Calculated properties

Formula; Symmetry; Case; Theory; Remark; Equilibrium activation enthalpy of vacancy-assisted diffusion, with its most stable site as the zero of energy [eV]
cubic Cu; Fm-3m, #225; Rh impurity; PBEsol on r2SCAN geometries; the same calculation in r2SCAN missed its lab check on differences between solutes; 2.55
cubic Rh; Fm-3m, #225; Ca impurity; r2SCAN; this method missed its lab check on differences between solutes; 3.17
hexagonal Ti; P63/mmc, #194; K impurity; RPBE on r2SCAN geometries; "the same calculation in r2SCAN missed its lab check on differences between solutes; this route is in doubt"; 2.23
Al; Fm-3m; dissolved Hf; optB86b-vdW on r2SCAN geometries; the same calculation in r2SCAN missed its lab check on differences between solutes; 1.81
hexagonal Hf; P63/mmc, #194; La impurity; optB86b-vdW on r2SCAN geometries; the same calculation in r2SCAN missed its lab check on differences between solutes; 2.95
cubic Ta; Im-3m, #229; La impurity; RPBE on r2SCAN geometries; the same calculation in r2SCAN missed its lab check on differences between solutes; 3.00
hexagonal Re; P63/mmc, #194; Li impurity; PBEsol on r2SCAN geometries; the same calculation in r2SCAN missed its lab check on differences between solutes; 5.05
hexagonal Ru; P63/mmc, #194; Sc impurity; PBEsol on r2SCAN geometries; the same calculation in r2SCAN missed its lab check on differences between solutes; 4.98
cubic Au; Fm-3m, #225; Al impurity; r2SCAN; this method missed its lab check on differences between solutes; 0.70
cubic W; Pm-3n, #223; Os impurity; r2SCAN; this method missed its lab check on differences between solutes; 7.19
cubic Ir; Fm-3m, #225; Bi impurity; r2SCAN; this method missed its lab check on differences between solutes; 3.47
Os; P63/mmc; dissolved Sn; r2SCAN; this method missed its lab check on differences between solutes; 5.83